oxygen vacancy in amorphous In–Si–Zn–O (In:Si:Zn = 3:1:2), mean over 3 sites with 2 In + 2 Zn around the O site, Fermi level at the conduction band minimum, against ½O2 by HSE06 hybrid DFT (remark: a learned potential made the glass; not checked against measurements; some of its traps are shallow in r2SCAN, and may ionise in a larger cell) → E_f (q = 0) 3.36 eV
perovskite SrZrO3 with 1 Al for Zr and 1 F for O in 8 formula units, lowest arrangement found, stress-free, space group P1, pseudocubic axes a ≤ b ≤ c by DFT-LDA (remark: not checked against measurements; includes local shifts around the defects) → average Zr polar off-centering along a 0.001 angstrom, mean Zr polar displacement along the b axis 0.008 angstrom, average polar displacement of Zr along c 0.032 angstrom
SiH3F* → SiH3* + F* on Co/Si-terminated CoSi2(110) by harmonic transition-state theory on r2SCAN+rVV10//rev-vdW-DF2 (remark: the same calculation in rev-vdW-DF2 missed its lab check on barriers; it probably has a faster way to split; only an estimate, as no saddle converged; a reactant or product has no intact minimum) → log10 of the site-normalized backward rate constant in s⁻¹ at unit coverages, 300 °C 3.9
clean (110) surface of molybdenum, surface Mo atom (bonded to 10 Mo, and to 2 C and Pt of the adsorbate; 0.1 Å above the adsorbate-free surface's top heavy atom) beside intact adsorbed Pt(MeCp)Me3, coverage 0.89 per nm² by r2SCAN ΔSCF on r2SCAN+rVV10 geometries (remark: its lab check passed, but had no case like this; partly dissociated, with a bond stretched by over 18%) → Mo 3d5/2 binding energy (referenced to the Fermi level, calibrated to one measured line) 227.98 eV, Mo 3d5/2 chemical shift referenced to the substrate's own Mo 3d5/2 line 0.08 eV, Mo 3d5/2 XPS shift due to initial-state effects, measured from the substrate's own peak 0.21 eV, core-hole screening contribution to the Mo 3d5/2 BE shift relative to the substrate signal -0.13 eV
polar orthorhombic (Pca21) Hf0.5Zr0.5O2 with Sc on 6.25% of the cation sites and W on 3.12% of the cation sites, stress-free, one quasi-random Zr15Hf14Sc2WO64 cell, uniform polarization reversal through the tetragonal structure by HSE06 on r2SCAN+rVV10 geometries (remark: not checked against measurements) → ferroelectric switching barrier 58.0 meV per formula unit
gaseous Cd(C6H12N2)(Me)2 (C6H12N2 has SMILES C1CN2CCN1CC2), from the crystal with space group Pnma, 4 formula units per primitive cell by rev-vdW-DF2 → net dipole moment 2.24 D, lowest harmonic wavenumber 6 cm⁻¹, average cadmium–carbon bond length 2.146 angstrom, average cadmium–nitrogen bond length 2.690 angstrom
(CH3)2NNH2 adsorbed on Ru(0001) precovered with 2.9 CH2CHCH2 per nm², 1.02 nm² cell by optB88-vdW//rev-vdW-DF2 (remark: the same calculation in rev-vdW-DF2 missed its lab check on clean surfaces) → E_ads (negative if bound) -1.15 eV, ΔE_ads relative to the clean surface (positive = weaker adsorption) 0.66 eV
O interstitial near the amorphous HfO2/amorphous InGaZn4O7 interface, 0.3 Å into the amorphous HfO2 from interface 2, bonded to 1 O at charge +2, bonded to 1 Hf + 1 In + 1 Zn at charge -2 by HISS (remark: one site in one model; includes a wider rearrangement of the stack; the defect moves or rebonds away from this site; not converged with the cell's size; its depth differs with its charge; the same calculation in HSE06 missed its lab check) → (+1/0) charge transition level above the VBM of amorphous InGaZn4O7 2.11 eV
β-Si3N4(0001) with 6.0 Si-H and 6.0 NH per nm², one impact of a neutral 50 eV Ar atom, incident along the normal, on a line that passes 0.10 Å from H 0.6 Å above the top and 0.53 Å from N 0.2 Å below the top, slab at 0 K by r2SCAN molecular dynamics (remark: not checked against measurements; one trajectory, not a mean) → reflected Ar kinetic energy 3.29 eV, Ar energy retention on reflection 6.6 %, kinetic energy of the H ejected from the front 3.19 eV, exit angle of the H ejected from the front (from the normal) 13 degrees, θ_out of reflected Ar w.r.t. the surface normal 29 °, lab-frame scattering angle of reflected Ar w.r.t. its incident direction 151 °
clean surface of InGaZnO4 in the amorphous phase, C atom (in a molecule with no bond to the surface; bonded to 2 F and 2 C; one of 4 alike) of intact adsorbed octafluorocyclobutane, coverage 0.86 per nm² by PBEsol ΔSCF on r2SCAN+rVV10 geometries (remark: its lab check passed, but had no case like this; one small patch, and a learned potential made the glass) → E_B(C 1s) (adsorbate-free surface E_vac = 0, calibrated to one experimental line) 296.16 eV
gaseous W(CO)5(thf), name: pentacarbonyl(tetrahydrofuran)tungsten by binary-encounter-Bethe (BEB) theory on G0W0 levels//ωB97X-D3(BJ) (remark: not checked against measurements) → peak value of the total electron ionisation cross-section Q_ion 34.4 Å², electron energy at the ionization cross section maximum 82 eV
bare alpha-quartz SiO2 (0001) with a siloxane (Si–O–Si) bridged termination, C atom (in C3H9Si; bonded to 3 H and Si; one of 3 alike) of the adsorbed product of the step SiMe3(NMe2) → SiMe3* + NMe2*, coverage 0.70 per nm² by PBEsol ΔSCF on r2SCAN+rVV10 geometries (remark: its lab check passed, but had no case like this; the product may have lower forms) → E_B(C 1s) (adsorbate-free surface E_vac = 0, calibrated to one experimental line) 289.58 eV
diamond cubic Si (Fd-3m, no. 227), complex of Te on a lattice site and Pt on a lattice site, charge +1, spin 1/2, about Cs symmetry by DD-PBE0 on HSE06 geometries → sum of Pt atomic spin populations 0.21 electrons, sum of Si atomic spin populations 0.78 electrons, sum of Te atomic spin populations 0.01 electrons
monoclinic HfO2 (P21/c, no. 14), complex of W at the Hf position and Sc at the Hf position, charge -1, spin 1, about C1 symmetry, nucleus: Hf with 7 O at 2.04 to 2.25 Å, 3.42 Å from the atom with the most spin by PBEsol on HSE06 geometries (remark: hardly checked against measurements for such a metal; the isotropic part lacks core polarization) → isotropic component of the ¹⁷⁷Hf hyperfine tensor 9.60 MHz, ¹⁷⁷Hf dipolar HFC A_dip (A∥ = A_iso + 2A_dip) 0.29 MHz
Si0.5Ge0.5(100) 2×1 with a single Cl bonded to each dimer atom, etch step (*GeCl)(*Si)2SiCl + Cl(g) → (*Si)2SiCl2 + *GeCl• (Cl• breaking the Si-Ge dimer bond, from the Si side), at a site where one Si atom starts bonded to Cl at 2.05, Si at 2.35, Si at 2.36, Ge at 2.47 Å, 1.22 nm² cell by HSE06-D3(BJ)//r2SCAN+rVV10 with a ωB97M-V cluster correction (remark: not checked against measurements; one random arrangement of the alloy; without the halogen atom's spin-orbit coupling) → ΔE_ads before reaction (negative if bound) -0.11 eV, energy change from the separated reactants to the product -1.93 eV
Zn-doped polar orthorhombic ZrO2 (Pca2₁) with Zn on 3.12% of cation sites and charge-compensating vacancies on 1.56% of O sites, (001) film at +2% biaxial strain, one quasi-random Zr31ZnO63 cell, single domain, axis 1 the long one and 3 along the polarization as counted from fluorite by r2SCAN+rVV10 (remark: not checked against measurements) → clamped-film piezoelectric coefficient d33,f along the film normal -6.03 pm/V
bulk NiF2 (P42/mnm), etch reaction NiF2(s) + CH3OH(g) → NiF(OCH3)(g) + HF(g) by RPBE//r2SCAN+rVV10 (remark: only r2SCAN+rVV10 has a lab check's verdict) → overall reaction energy per removed atom 1.49 eV
cubic NbC (Fm-3m, no. 225), Ge dissolved, rich limits set by the pure elements or spontaneous vacancies, ignoring other compounds by optB86b-vdW on r2SCAN geometries (remark: not checked against measurements; this route is in doubt) → Nb-rich equilibrium activation enthalpy of interstitial diffusion, with its most stable site as the zero of energy 7.83 eV, C-rich equilibrium activation enthalpy of interstitial diffusion, with its most stable site as the zero of energy 7.96 eV
the reaction Ti(N(CH3)2)2Cl2* → Ti(N(CH3)2)2Cl* + Cl* on Si/Ti-terminated Ti5Si3(0001) by harmonic transition-state theory on RPBE//rev-vdW-DF2 (remark: the program warned about an electronic state; the barrier may be far too high, as the path may not begin at the reactant's lowest pose; it probably has a faster way to split) → lg(k_fwd/s⁻¹) at 200 °C 6.8, lg(k_fwd/s⁻¹) at 300 °C 7.8, lg(k_fwd/s⁻¹) at 400 °C 8.5, log10 of the site-normalized backward rate constant in s⁻¹ at unit coverages, 300 °C -3.8, log10 of the probability of reaction per surface impingement from the gas at 300 °C -3.5
hydroxylated anatase TiO2(001) at a terminal OH coverage of 4.7 nm⁻², surface O atom (bonded to Ti, and to Ti of the adsorbate; 0.1 Å below the adsorbate-free surface's top heavy atom) beside the adsorbed product of the step O-TiI3* + H2O → O-TiI2(OH)* + HI (earlier: TiI4 binds at O-H and loses I as HI), coverage 0.78 per nm² by PBEsol ΔSCF on r2SCAN+rVV10 geometries (remark: its lab check passed, but had no case like this; the real surface's full reconstruction is left out; the product may have lower forms) → E_B(O 1s) (adsorbate-free surface E_vac = 0, calibrated to one experimental line) 536.01 eV, O 1s chemical shift referenced to the substrate's own O 1s line 0.32 eV
cubic BAs, K(i) diffusion, path: the lowest for long-range travel, charge +1 by DFT (PBEsol) (remark: not checked against measurements) → diffusion barrier 1.23 eV, pressure derivative of the migration barrier, dE_m/dP 1.0 Å^3, biaxial strain sensitivity of the activation energy for migration, (001) plane, tension positive, signed minimum over orientations -30 meV/%, dE_m/dε for in-plane biaxial strain, (001) plane (ε > 0 in tension, max. over orientations) 20 meV/%, min. dE_m/dε over orientations (uniaxial stress ∥ [110], tensile ε > 0) -117 meV/%, maximum strain derivative of the migration barrier over orientations, uniaxial stress along [110] (tensile strain positive) 88 meV/%
m-ZrO2, complex of a H interstitial and Sc at the Zr position, charge -1, spin 1/2, about C1 symmetry, nucleus: Sc with 7 O at 2.09 to 2.23 Å and 1 H at 2.27 Å, part of the defect, 4.18 Å from the atom with the most spin by HSE06 hybrid DFT (remark: this charge is never the stable one) → atomic spin population (Voronoi partitioning) 0.005 electrons, d-orbital spin population in the atom's PAW sphere 0.005 electrons
the reaction NiCp(NO)* → Ni(Cp)* + NO* on Ni/Si-terminated NiSi(111) precovered with 2.6 N(CH3)2 per nm², 1.16 nm² cell by r2SCAN+rVV10//rev-vdW-DF2 (remark: the same calculation in rev-vdW-DF2 missed its lab check on clean surfaces' barriers; the layer rearranges into a higher form than its reference, and a lower one may exist; an adsorbed state may be short-lived) → activation energy from the adsorbed reactant 0.76 eV
adsorbate-free Cu(111), reaction AlMe2* → AlMe* + Me* (further dissociation; following AlMe3 → AlMe2* + Me*; the grafted Al is bonded to three Cu of the surface), 0.88 nm² cell by rev-vdW-DF2//r2SCAN+rVV10 (remark: not checked against measurements) → energy barrier 0.59 eV, energy barrier of the reverse step 0.26 eV
precursor complex in the gas-phase ligand metathesis of Hf(CH3)Cl3 with Al(CH3)3 giving Hf(CH3)2Cl2 and Al(CH3)2Cl, singlet by PW6B95-D3(BJ)//ωB97X-D3(BJ) (remark: not checked against measurements) → ΔH_298 with respect to the isolated reactants -86.2 kJ/mol
the intermediate in the aqueous cleavage of the Ti-N bond of TiF3-NHTi(OH)3 (a cluster model of the oxidised surface of a nitride of Ti) by HCl, 3 further explicit waters, etchant at 1 mol/L, its parts already together, a path on which the metal first binds the new group; at this point: with the bond whole and a new group other than water on the metal by ωB97M-V/SMD//B3LYP-D4 → Wiberg bond index of the Ti–N bond to the leaving group 0.44, intrinsic atomic orbital partial charge on the central titanium atom 1.52 e, intrinsic atomic orbital (IAO) charge of the departing nitrogen -0.91 e
beta-Ga2O3 (C2/m), S on O's site next to a vacancy of Ga, on the Ga site with 4 O neighbours at a mean 1.84 Å and the O site with 3 Ga neighbours at a mean 1.87 Å, net spin 1 μB at charge +2 and 0 μB at charge +1, in a metastable form at charge +1 by r2SCAN meta-GGA (remark: it has rearranged away from the named sites; one charge is never the lowest (negative U); the same atoms are lower as another defect; from an extrapolated curve; such values missed their lab check) → energy released on relaxing charge state +1 from the equilibrium geometry of charge state +2 to its own 1.29 eV, HR factor, q = +1, starting at the q = +2 geometry 40
MoO2Cl2 adsorbed on the Cl-precovered (4.8 nm⁻²), Si-terminated (112) surface of tetragonal MoSi2, 1.24 nm² cell by rev-vdW-DF2 (remark: the surface itself rearranges; the layer rearranges into a higher form than its reference, and a lower one may exist) → change in surface work function after adsorption -0.02 eV
gas-phase reaction Si(OCH3)3(CH2CH2CH3) + cyclo[NHSiH2NHSiH2] → Si(OCH3)2(CH2CH2CH3)(NHSiH2NHSiH2OCH3), second reactant: a molecular model of a silazane ring of two Si; surface modeled: silicon nitride by ωB97X-D3(BJ) (remark: a structure keeps a stray imaginary mode) → entropy of the singlet transition state for step 2 of 2 relative to the separated reactants at 298 K and 1 bar -238.1 J/(mol K), zero-point energy contribution to the transition-state enthalpy relative to the separated reactants (singlet pathway, step 2 of 2) 15.3 kJ/mol
alpha-GaN, Au at the Ga position, charge -2, no free-carrier scattering, 1e20 defects/cm³ by PBEsol (partly with r2SCAN force constants) + T-matrix and Boltzmann transport (remark: the same calculation in r2SCAN missed its lab check on dopants that give free carriers; the defect's scattering is probably a little low; from a small supercell, whose images affect the defect strongly; rough, as an atom is too loosely held to be harmonic) → lattice thermal conductivity perpendicular to the c axis at room temperature 65.7 W/m·K, lattice thermal conductivity along the c axis at room temperature 66.4 W/m·K
zinc-blende GaAs (F-43m), F on As's site, net spin 0 μB at charge +2 and 1 μB at charge +1 by HISS (remark: one charge is never the lowest (negative U)) → generalised configuration coordinate offset ΔQ between the +2 and +1 charge states 4.95 amu^½ Å, maximum displacement of any atom between the q = +2 and q = +1 geometries 0.53 angstrom
diamond-cubic Ge, complex of N on a lattice site and Al on a lattice site, at the measured lattice, charge -1, spin 1/2, about Cs symmetry, nucleus: Ge with 4 Ge at 2.44 to 2.45 Å, 2.45 Å from the atom with the most spin, mean of 2 alike by r2SCAN on HSE06 geometries (remark: this charge is never the stable one) → atomic spin population (Voronoi partitioning) 0.042 electrons